DFT results

According to optB88-vdW//rev-vdW-DF2, EtCpH adsorbed on Si-terminated CoSi2(111) (EtCpH: 1-ethylcyclopentadiene) (remark: the same calculation in rev-vdW-DF2 missed its lab check) has an adsorption energy E$_{ads}$ (negative = bound) of -1.08 eV and a formation energy referenced to gas-phase CH$_{4}$ and H$_{2}$ of 6.00 eV.

According to RPBE-D3//r²SCAN+rVV10, WF$_{6}$/a-HfO$_{2}$ (6.7 F nm⁻²) (associative (non-dissociative) adsorption at 0.84 nm⁻²) (remark: not checked against measurements; one small patch, and a learned potential made the glass; the surface is metastable, as it has a lower form; a bond of the surface opens) has an adsorption energy (negative if bound) of -0.38 eV.

According to r²SCAN+rVV10, dichloro(tetramethylethylenediamine)cobalt adsorbed on α-cristobalite SiO2(101) with 4.9 single silanols per nm² (associative (non-dissociative) adsorption at 0.61 nm⁻²) (remark: this method missed its lab check) has an adsorption energy (negative if bound) of -1.29 eV.

According to ωB97M-V//r²SCAN+rVV10, 1,3-dimethylimidazol-2-ylidene adsorbed on β-Si3N4(0001) with 6.0 NH2 and 6.0 NH per nm² (associative (non-dissociative) adsorption at 0.67 nm⁻²) (remark: not checked against measurements) has an adsorption energy (negative if bound) of -0.64 eV.

At the rev-vdW-DF2 level, Cr(CO)$_{6}$ adsorbed on the clean Mo(110) surface (associative (non-dissociative) adsorption at 0.89 nm⁻²) (remark: the same calculation in r2SCAN+rVV10 missed its lab check) shows an adsorption energy (negative if bound) of -4.49 eV.

At the ωB97M-V//r²SCAN+rVV10 level, SiMe2Cl2 adsorbed on amorphous Al2O3 with 7.2 OH per nm² (coverage 0.90 per nm², intact) (remark: not checked against measurements; one small patch, and a learned potential made the glass; the surface is metastable, as it has a lower form; at best metastable, as a reacted form is lower in r2SCAN+rVV10) shows an adsorption energy (negative if bound) of -0.75 eV.

At the rev-vdW-DF2//r²SCAN+rVV10 level, GeH$_{4}$ on the fully Si–H terminated Si(110) surface (associative (non-dissociative) adsorption at 0.80 nm⁻²) (remark: not checked against measurements) shows an adsorption energy (negative if bound) of -0.15 eV.

According to r²SCAN+rVV10, ZnEt2 adsorbed on TiN(111), with a full layer of NH in the places of the next N (associative (non-dissociative) adsorption at 0.68 nm⁻²) (remark: not checked against measurements; an idealized termination) has an adsorption energy (negative if bound) of -0.60 eV.

According to HSE06-D3//r²SCAN+rVV10, InMe3 adsorbed on a free monolayer of h-BN (coverage 0.74 per nm², intact) (remark: not checked against measurements) has an adsorption energy (negative if bound) of -0.61 eV.

At the ωB97M-V//r²SCAN+rVV10 level, HfCl4 adsorbed on hydroxylated hexagonal La2O3(0001), with 10.0 OH per nm² (coverage 0.83 per nm², intact) (remark: not checked against measurements; one of several forms of this termination; the surface is metastable, as it has a lower form; a bond of the surface opens) shows an adsorption energy (negative if bound) of -4.03 eV.

According to rev-vdW-DF2, trimethylsilyl chloride on clean Ta(110) (associative (non-dissociative) adsorption at 0.81 nm⁻²) (remark: the same calculation in r2SCAN+rVV10 missed its lab check; at best metastable, as a reacted form is lower in r2SCAN+rVV10) has an adsorption energy (negative if bound) of -0.65 eV.

At the r²SCAN+rVV10//rev-vdW-DF2 level, AlH$_{2}$[CH3C(NCH3)2] adsorbed on Al/Rh-terminated RhAl(110) (Me-amd: N,N'-dimethylacetamidinate) (remark: the same calculation in rev-vdW-DF2 missed its lab check) shows an adsorption energy E$_{ads}$ (negative = bound) of -3.90 eV and a ΔE$_{form}$ (ref. Al(s), CH$_{4}$(g), NH$_{3}$(g), H$_{2}$(g)) of 0.86 eV.

At the optB88-vdW//rev-vdW-DF2 level, CH3CHCH2 adsorbed on Al-terminated θ-CuAl2(001) (remark: the same calculation in rev-vdW-DF2 missed its lab check) shows an adsorption energy E$_{ads}$ (negative = bound) of -1.15 eV and a formation energy referenced to gas-phase CH$_{4}$ and H$_{2}$ of 1.65 eV.

According to rev-vdW-DF2, HBr adsorbed on the clean RuAl(110) surface (associative (non-dissociative) adsorption at 1.00 nm⁻²) (remark: the same calculation in r2SCAN+rVV10 missed its lab check; at best metastable, as a reacted form is lower in r2SCAN+rVV10) has an adsorption energy (negative if bound) of -0.54 eV.

According to RPBE//rev-vdW-DF2, NO adsorbed on Al/Ir-terminated IrAl(110) (remark: the same calculation in rev-vdW-DF2 missed its lab check) has an adsorption energy E$_{ads}$ (negative = bound) of -1.58 eV and a formation energy relative to NH$_{3}$(g), H$_{2}$O(g) and H$_{2}$(g) of 2.52 eV.

According to r²SCAN+rVV10, SiMe3(OH) adsorbed on hydroxylated monoclinic ZrO2(-111), with 4.5 bridging OH per nm² (associative (non-dissociative) adsorption at 0.75 nm⁻²) (remark: not checked against measurements; at best metastable, as a reacted form is lower in r2SCAN+rVV10; a bond of the surface opens) has an adsorption energy (negative if bound) of -1.48 eV.